DFT-PBEsol predicts that Na2BrI (Imma, #74) has an elastic Debye temperature of 184.0 K.
DFT-r2SCAN gives SrCaSe4 (C2/m, #12) an elastic Debye temperature of 195.5 K.
DFT-r2SCAN gives SrGeF6 (R-3m, #166) an elastic Debye temperature of 354.5 K.
MACE-MPA-0 (machine-learned potential) predicts that SrAg3 (Pmmn, #59) has an elastic Debye temperature of 167.6 K.
DFT-PBEsol predicts that Sr3SiH2 (Cmcm, #63) has an elastic Debye temperature of 277.2 K.
DFT-PBEsol predicts that Li3VS3Te (R3m, #160) has an elastic Debye temperature of 161.6 K.
PET-OMat-S (machine-learned potential) predicts that In4Al3Sb4As3 (Imm2, #44) has an elastic Debye temperature of 236.8 K.
MEAM (force field) gives Pt5Cu (P-62m, #189) an elastic Debye temperature of 248.2 K.
DFT-PBEsol predicts that RhCu2 (Cmcm) (on the lattice of NiCu2) has an elastic Debye temperature of 417.1 K.
DFT-PBEsol gives Sr2CuPAs (Cmc21, #36) an elastic Debye temperature of 246.7 K.
DFT-r2SCAN predicts that TiRuCu (I4mm, #107) has an elastic Debye temperature of 395.5 K.
DFT-r2SCAN gives SiSn (P63mc) an elastic Debye temperature of 335.9 K.
DFT-r2SCAN predicts that LuTaO4 (Cmc21, #36) has an elastic Debye temperature of 401.6 K.
GAM predicts that TiCoPtZn (F-43m) (on the lattice of TiCoNiZn) has an elastic Debye temperature of 400.0 K.
vdW-DF3-opt1 predicts that YIrP (P-6m2) has an elastic Debye temperature of 293.1 K.
DFT-r2SCAN predicts that MnIn2 (P4/mmm, #123) has an elastic Debye temperature of 249.2 K.